RbYS2 in R-3m; DFT (PBEsol); Voigt–Reuss–Hill shear modulus: 28.83 GPa; Young's modulus (Voigt–Reuss–Hill average): 71.69 GPa; elastic constant C11: 90.24 GPa; elastic constant C12: 24.86 GPa; elastic constant C13: 26.43 GPa
Al₃BAs₄ in P4̄3m; PET-OMAD-S (machine-learned potential); Voigt–Reuss–Hill shear modulus: 42.41 GPa; Young's modulus (Voigt–Reuss–Hill average): 107.6 GPa; ω_max(Γ) of the simulation cell: 517.1 cm⁻¹; AlAs–BAs mixing energy (F4̄3m endmembers as reference): 124.0 meV atom⁻¹; VRH Poisson's ratio: 0.269; calculated Vickers hardness (empirical relation): 6.403 GPa